Simulation summary

one added water molecule (whole or as two hydroxyls) in amorphous In-Ga-Zn oxide (In:Ga:Zn = 1:1:2) by HISS (remark: a learned potential made the glass; not checked against measurements, and a related check on crystals missed) => standard deviation over sites beside voids of the energy as two hydroxyls less that as the whole molecule 0.36 eV
one added water molecule (whole or as two hydroxyls) in amorphous In-Ga-Zn oxide (In:Ga:Zn = 5:1:6) by r2SCAN (remark: a learned potential made the glass; not checked against measurements, and a related check on crystals missed) => standard deviation over sites beside voids of the energy as two hydroxyls less that as the whole molecule 0.37 eV
one excess H2O in molecular or dissociated (2 OH) form in a-InGaZnO4 with its density lowered to 5.24 g/cm³ by DD-PBE0 (remark: a learned potential made the glass; not checked against measurements, and a related check on crystals missed) => standard deviation over sites beside voids of the energy as two hydroxyls less that as the whole molecule 0.19 eV
interstitial water molecule (undissociated or as an OH pair) in a-In2O3 by DD-PBE0 (remark: a learned potential made the glass; not checked against measurements, and a related check on crystals missed) => standard deviation over sites beside voids of the energy as two hydroxyls less that as the whole molecule 0.30 eV